First-principles data

[vdW-DF2] As2Hg3I2 in C2/m, No. 12, under 2 GPa: volume per atom = 34.2 Å3/atom